| formula | symmetry | case | theory | G [GPa] | modulus of elasticity in tension [GPa] |
|---|---|---|---|---|---|
| Ti3SnV2S4 | P-6m2, no. 187 | non-spin-polarized | PBE | 76 | 192 |